Calculated properties

1. GaN(0001), with NH2 on three in four of the top Ga atoms and NH3 on the rest, after replacing 5.7 NH2 per nm² by Br, 1.05 nm² cell: r2SCAN+rVV10 (remark: a rebuilt layer, which a real surface needn't reach; the polar slab has an unscreened field) number of severed backbonds in the slab cell 3
2. H-terminated Ge(110) (one H per top Ge atom) with 4.4 HCl per nm² adsorbed, in-plane supercell area: 1.36 nm2: r2SCAN+rVV10 (remark: a rebuilt layer, which a real surface needn't reach) number of severed backbonds in the slab cell 6